Calculated properties

O migrating along the Si⁰–Si³⁺–O path at the Si(110)/SiO2 interface under +1.0% strain (model H, entry 52: Si–Si = 2.31 Å, Si–O–Si = 146°) by HSE06 (CP2K, on relaxed structures) => formation energy E_f relative to the atom in bulk crystalline Si -1.23 eV
Si hopping along Si⁰-Si²⁺-O at a Si(110)/SiO2 interface, model D (entry 25: Si-Si 2.35 Å, Si-O-Si 134°) at -0.1% strain by r2SCAN (VASP, relaxed, arrangements: 3) => formation energy E_f relative to the atom in bulk crystalline Si 2.46 eV